First-principles data

a mean-field microkinetic model on r²SCAN+rVV10//rev-vdW-DF2 (worse than guessing on published processes) predicts that thermal ALD of Ru on Ru(0001) from Ru(Me-amd)2(CO)2, then NH3, then H2 (doses: 10 Pa for 2 s then 100 Pa for 10 s then 100 Pa for 10 s, with 5 s purges, Me-amd: N,N'-dimethylacetamidinate) (remark: this model missed its lab check; the model has no sink for the precursor's carbon, so any that stays limits growth; self-limited growth, with solid C favoured) has a net growth per cycle (GPC) of Ru at 200 °C of 0.61 atoms/nm².